First-principles data

formula  system  method  Fe–N_ring bond distance [angstrom]  minimum Fe–O(H2O) bond distance [angstrom]  longest Fe–O(aqua) distance [angstrom]
[Fe(C3H4N2)(H2O)5]2+ cation in aqueous media  octahedral, quintet, ligand bound by 1 ring N, protonated at ring N; ligand, in any protonation state: pyrazole  B3LYP-D4/C-PCM with no outer waters  2.111  2.150  2.247